amorphous phase of In-Ga-Zn-O with 3:1:2 cation stoichiometry, In atom (with a share of the trapped electrons; neighbours O at 2.14, 2.15, 2.19, 2.25 and 2.41 Å; nearest metal In at 2.85 Å; 1.7 Å from the defect) at an O vacancy (charge 0; the missing O was bonded to 2 In, 1 Ga and 1 Zn; nearest metals In at 1.5 Å, In at 1.7 Å, Ga at 2.3 Å, Zn at 2.9 Å and Ga at 3.4 Å); HSE06 on r²SCAN geometries (remark: such values missed their lab check, which had only other elements; a learned potential made the glass; includes a lasting rearrangement of the glass); ¹¹⁵In nuclear quadrupole coupling constant (C_Q) -128 MHz; quadrupolar asymmetry parameter η$_Q$ 0.71
amorphous phase of In-Ga-Zn-O with 4:1:1 cation stoichiometry, O atom (bonded to 3 In and 1 Zn; 2.86 Å from the defect) at interstitial H (charge -1; as H on metal; nearest metals In at 1.9 Å, In at 2.1 Å, In at 2.9 Å, In at 3.0 Å and Zn at 3.4 Å); HSE06 on r²SCAN geometries (remark: such values missed their lab check; a learned potential made the glass; usually not the lowest form at this charge); C_Q(¹⁷O) 2.64 MHz
Zr$_2$Ir (I4/mcm); r²SCAN (remark: the lattice has imaginary phonons at 295 K in one or more functionals); lattice parameter along the a axis 6.506 Å; unit cell dimension c 5.772 Å [experimental value: a = 6.51, c = 5.62 Å (C16)]
amorphous In-Ga-Zn oxide (In:Ga:Zn = 10:1:1), O atom (neighbours Zn at 2.02 Å (which has 5 O), In at 2.12 Å (5 O), In at 2.19 Å (6 O), In at 2.23 Å (6 O); 2.54 Å from the defect) at an O vacancy (charge 0; the missing O was bonded to 4 In; nearest metals In at 1.7 Å, In at 2.3 Å, In at 2.6 Å, In at 2.7 Å and Ga at 3.4 Å), 1 eV broadening, energy scale calibrated to ZnO's measured peak; r²SCAN with half a core hole (remark: not checked against measurements; a learned potential made the glass; it may ionize in a larger cell); σ$_{peak}$ (O K-edge absorption, 1st of 2 peaks) 1.03 Mb; O K-edge XAS peak cross-section (peak 2 of 2) 0.81 Mb
transition state of the gas-phase reaction Al(CH3CH(CH3)O)(CH3)2 + cyclo[OSiH2OSiH2OSiH2] → Al(OSiH2OSiH2OSiH2OCH(CH3)2)(CH3)2, singlet path, step 2 of 2; second reactant: a molecular model of a siloxane ring of three Si; surface modeled: silica; ωB97X-D3(BJ); Si–O distance (bond formed in the reaction) 1.82 Å; MBO of the Si–O bond that forms in the reaction 0.67
SiCl$_2$F$_2$ adsorbate on the silicon-terminated (111) face of TiSi$_2$ in the C54 structure; rev-vdW-DF2; d_F–Si of the adsorbed species 1.58 Å; d_Si–Cl of the adsorbed species 2.02 Å
aqueous-phase Si–N bond cleavage by H2O, aided by F⁻, in the SiN_x model cluster Si(NHSiH$_3$)$_2$(OH)-NHSiH$_3$, with 3 extra explicit water molecules and 1 M etchant, via an associative route; ωB97M-V/SMD//B3LYP-D4 (remark: this method missed its lab check); free energy of the product complex with respect to the isolated reactants at 25 °C -18.0 kJ mol⁻¹
amorphous Ga-Zn-O with Ga:Zn = 1:2, O atom (neighbours Ga at 1.87 Å (which has 4 O), Ga at 1.91 Å (4 O), Zn at 2.00 Å (4 O), Zn at 2.38 Å (5 O)), melt-quench model no. 2, without defects; HSE06 ΔSCF on r²SCAN geometries (remark: not checked against measurements; a learned potential made the glass); O 1s binding energy relative to the average for oxygen in the defect-free film 0.35 eV
Mg-Hf co-doped wurtzite AlN with 16.7% Mg and 16.7% Hf on the cation sites, stress-free, Al$_{32}$Mg$_8$Hf$_8$N$_{48}$ SQS supercell, one configuration; GGA-PBEsol (remark: the same calculation in r2SCAN+rVV10 missed its lab check); in-plane optical dielectric constant (perpendicular to c) 5.20; electronic dielectric constant along [0001] 5.51
amorphous phase of In-Ga-Zn-O with 1:1:4 cation stoichiometry, Zn atom (bonded to 4 O; 3.23 Å from the defect) at an O vacancy (charge +2; the missing O was bonded to 1 In, 1 Ga and 2 Zn; nearest metals Ga at 2.0 Å, Zn at 2.1 Å, Zn at 2.6 Å, In at 2.7 Å and Zn at 3.2 Å); LAK on r²SCAN geometries (remark: such values missed their lab check; a learned potential made the glass; includes a lasting rearrangement of the glass); ⁶⁷Zn quadrupole coupling C_Q (eQV_zz/h) -18.0 MHz
vacuum-separated ZrO$_2$ (110) slab containing 8 cation planes and constructed from the non-centrosymmetric orthorhombic structure (space group Pca2_1), polarization along c, H$_2$O adsorbed on both sides, 1 per side per 37 Å² surface cell; r²SCAN+rVV10 (remark: not checked against measurements); (d_1,2 − d$_{bulk}$)/d$_{bulk}$ for cation planes numbered from the surface (mean over both sides of the slab) -7.7 %; (d_2,3 − d$_{bulk}$)/d$_{bulk}$ for cation planes numbered from the surface (mean over both sides of the slab) 3.3 %; (d_3,4 − d$_{bulk}$)/d$_{bulk}$ for cation planes numbered from the surface (mean over both sides of the slab) -1.8 %; (d_4,5 − d$_{bulk}$)/d$_{bulk}$ for cation planes numbered from the surface (mean over both sides of the slab) 1.1 %
Cu (Fm-3m), A step (close-packed, with a square microfacet) on the (111) surface, unreconstructed, one layer high, from the vicinal (112) surface with terraces 5.8 Å wide; RPBE on rescaled PBEsol geometries (remark: the same calculation in r2SCAN+rVV10 missed its lab check); step energy per repeat unit along the edge 237 meV; ledge energy per unit length 91.0 meV/Å
vacant O site near the boundary between non-crystalline Al$_2$O$_3$ and non-crystalline InGaZn$_4$O$_7$, distance to interface 2 = 3.9 Å, in a-Al$_2$O$_3$, Al coordination number 4; TASK (remark: one site in one model; one charge is only metastable; a nearby site is lower; a lower state of another sort isn't counted; a lower structure may be missing; the same calculation in HSE06 missed its lab check); (+2/+1) charge transition level above the VBM of amorphous InGaZn$_4$O$_7$ 3.33 eV; (+2/0) charge transition level above the VBM of amorphous InGaZn$_4$O$_7$ 3.12 eV
reaction NbOF$_2$(g) + e⁻ → NbF$_2$⁺(g) + O(g) + 2e⁻; ωB97M-V//ωB97X-D3(BJ) (remark: not checked against measurements; unsure, as CCSD(T) disagrees); 0 K thermochemical threshold energy 15.06 eV
2H-molybdenum(IV) selenide, tantalum in an interstitial position (Ta$_{i}$); HSE; distance between Ta and its nearest neighbor Se in the +3 charge state 2.57 Å; distance between Ta and its nearest neighbor Se in the +2 charge state 2.59 Å; distance between Ta and its nearest neighbor Se in the -1 charge state 2.34 Å
isolated neutral Ga–Lu atom pair, pair energy minus the sum of the isolated-atom energies, lowest state found; scalar-relativistic ωB97M-V (remark: not checked against measurements); potential energy of interaction with the atoms 0.35 Å apart 7765.2 eV; potential energy of interaction with the atoms 0.4 Å apart 5222.1 eV; potential energy of interaction with the atoms 0.45 Å apart 3645.2 eV; potential energy of interaction with the atoms 0.5 Å apart 2614.8 eV; potential energy of interaction with the atoms 0.6 Å apart 1403.6 eV; potential energy of interaction with the atoms 0.7 Å apart 765.9 eV
reaction Ru(Cp)* + H* → Ru* + CpH* on Ru(10-11); harmonic transition-state theory on optB88-vdW//rev-vdW-DF2 (remark: the same calculation in rev-vdW-DF2 missed its lab check on barriers; the path may rise further; only an estimate, as no saddle converged); log10 of the forward reaction rate per site in s⁻¹ at unit coverages and 200 °C -13.3; log10 of the forward reaction rate per site in s⁻¹ at unit coverages and 300 °C -9.0; log10 of the forward reaction rate per site in s⁻¹ at unit coverages and 400 °C -5.9; log10 of the site-normalized backward rate constant in s⁻¹ at unit coverages, 300 °C -2.4
2H-MoS2 (P63/mmc) with Ta on 4.17% of the Mo sites (7.7×10²⁰ cm⁻³), bulk layered crystal, periodic array of neutral dopants, at the undoped r2SCAN+rVV10 lattice, no spin-orbit coupling; TASK on r²SCAN+rVV10 geometries (remark: the same calculation in HSE06 missed its lab check; the band edge that is followed isn't the host's outermost in this method); theoretical dopant-induced band-gap change ΔE$_g$ between host-derived band edges -0.054 eV
aluminum-doped ZrO$_2$ in the polar Pca2_1 phase, Al on 6.25% of cation sites with compensating V_O on 1.56% of O sites, Zr$_{30}$Al$_2$O$_{63}$ SQS (one configuration), (111) film strained biaxially by +1%, collective polarization reversal with role reversal of polar and spacer layers; r²SCAN (remark: the same calculation in r2SCAN+rVV10 missed its lab check; real films switch at far lower fields); intrinsic coercive field from max. dE/dP along the path, forward switching 5.0 MV/cm; backward intrinsic coercive field (maximum-slope estimate from the switching path) 1.4 MV/cm
amorphous HfO2 with 6.7 OH per nm², reaction O-H* + HfCl4 → O-HfCl3* + HCl at a full inhibitor layer of iodoethane (bound by EtI → C2H5* + I*; 1.7 per nm²), 1.19 nm² cell, gas at 10 Pa; transition-state theory on optB88-vdW//r²SCAN+rVV10 (remark: not checked against measurements; one patch of a glass that a learned potential made; with estimated vibrations); log₁₀ of the net reaction rate per surface site (s⁻¹) at 150 °C, side reactions ignored 0.5; log₁₀ of the net reaction rate per surface site (s⁻¹) at 250 °C, side reactions ignored 2.9; log₁₀ of the net reaction rate per surface site (s⁻¹) at 350 °C, side reactions ignored 3.5
perovskite BaSnO3, (001) film at -3% biaxial strain, space group I4/mcm, pseudocubic axes a ≤ b, single domain at 0 K and fixed strain; DFT-LDA (remark: not checked against measurements); isotropic average of the static dielectric tensor 17.2; static out-of-plane permittivity 22.0; static dielectric constant along a 14.8; b-axis static dielectric constant 14.8; static k value in the c direction 22.0
oxygen interstitial (O_i) in a-In-Ga-Zn-O with In:Ga:Zn = 5:1:3, where the defect of charge 0 is a peroxide species, first O coordinated to Zn at 2.03 Å and In at 2.18 and 2.65 Å, second to In at 2.10 and 2.16 Å; DD-PBE0 (remark: a learned potential made the glass; not checked against measurements, and a related check on crystals missed; a single hole may be bound too weakly; one site in one model); correlation energy U -0.45 eV
ScPtIn (P-62m), r2SCAN structure; r²SCAN + Boltzmann transport with a constant mean free path (remark: not checked against measurements); transverse ordinary magnetoresistance Δρ/ρ$_0$ (three-axis mean, B × mean free path = 100 T·nm) 1.1 %; transverse ordinary magnetoresistance Δρ/ρ$_0$ (three-axis mean, B × mean free path = 1000 T·nm) 24 %; orbital magnetoresistance with field parallel to current (average of three axes, B times mean free path = 100 T nm) 0.49 %; orbital magnetoresistance with field parallel to current (average of three axes, B times mean free path = 1000 T nm) 9.0 %
amorphous phase of In-Ga-Zn-O with 1:3:6 cation stoichiometry, O atom (bonded to 1 Ga and 2 Zn; 3.12 Å from the defect) at an O vacancy (charge 0; the missing O was bonded to 2 Ga and 2 Zn; nearest metals Ga at 1.4 Å, Ga at 1.6 Å, Zn at 2.1 Å, Zn at 2.5 Å and Zn at 3.3 Å); LAK on r²SCAN geometries (remark: such values missed their lab check; a learned potential made the glass); C_Q(¹⁷O) 5.18 MHz
rutile-phase TiO$_2$ with 1 substitutional Zr on the Ti sublattice per 8-formula-unit supercell, (110) film clamped to the lattice of IrO2, space group P1, the ideal rutile cell's axes a ≤ b, single domain at 0 K and fixed strain; r²SCAN+rVV10 with PBEsol's Born charges and ε∞ (remark: this method missed its lab check; for one orientation of the dopants; the cell is polar, so this may be a frozen ferroelectric's response; undoped rutile TiO2 comes out much too soft); isotropic average of the static dielectric tensor 274; static out-of-plane permittivity 223; static dielectric constant along a 248; b-axis static dielectric constant 213; static k value in the c direction 362
gas-phase dissociative ionization e⁻ + InH2Ph → InHPh⁺ + H + 2 e⁻; ωB97M-V//ωB97X-D3(BJ) (remark: not checked against measurements); 0 K thermochemical threshold energy 9.21 eV
gaseous Ir(NMe2)3⁻, anion of: tris(dimethylamido)iridium; ωB97M-V//ωB97X-D3(BJ); spin multiplicity of the ground state 2
an isolated pair of neutral Se and Pd atoms, lowest electronic state found, classical scattering by the repulsive part of the potential, Pd striking Se at rest, by laboratory energy; scalar-relativistic r²SCAN (remark: not checked against measurements); S$_n$ at 235 eV 509 eV Å²; S$_n$ at 704 eV 1000 eV Å²; S$_n$ at 2348 eV 1850 eV Å²; S$_n$ at 7043 eV 2910 eV Å²
gaseous CHF2CN, name: difluoroacetonitrile; PBE0-D3(BJ)//ωB97X-D3(BJ); first vertical ionization energy 13.37 eV; ionization energy (adiabatic) 12.77 eV
corundum (aluminium oxide), substitutional carbon on the oxygen site (C$_{O}$), charge 0, C2 symmetry, atom: the defect's C, with 4 Al as neighbours; r²SCAN; largest eigenvalue of the on-site force-constant matrix (all other atoms held fixed) 30.1 eV/Å²; self-force constant along the middle principal axis with the rest of the lattice frozen 16.3 eV/Å²; self-force constant along the softest principal axis with the rest of the lattice frozen 6.99 eV/Å²
the transition state for diffusion of Cl into the Al-terminated θ-CuAl2(001) surface, 1.4 Cl atoms/nm², between its most stable site up to 2.15 Å deep and that 2.15 to 4.3 Å deep; rev-vdW-DF2; z(Cl) − z(top atoms of clean surface) -2.48 Å; Cl–Al NN distance 2.27 Å; Bader charge on Cl -1.12 e
gaseous ZnH(OMe)⁻, doublet, anion of: hydrido(methoxo)zinc; ωB97X-D3(BJ) (remark: the ion is at best metastable); charge on the Zn atom from Hirshfeld population analysis (HPA) -0.14 e; Hirshfeld charge of the lone H atom attached to the central Zn atom -0.26 e; Hirshfeld (stockholder) charge of coordinated methoxide -0.60 e; Hirshfeld spin density on Zn 0.75; integrated spin density on the monoatomic H ligand of the central Zn (Hirshfeld partitioning) 0.10; integrated spin density on the MeO moiety (Hirshfeld partitioning) 0.14